DFT results

According to r²SCAN, Sr2MgAlIn2 in Cm, #8 has a d_min(Sr–first shell) of 3.408 Å and a maximum first-shell Sr–neighbour separation r_max of 4.287 Å.
According to r²SCAN, Sr4HfPbO8 in P2/m, #10 has a d_min(Sr–first shell) of 2.493 Å and a maximum first-shell Sr–neighbour separation r_max of 2.929 Å.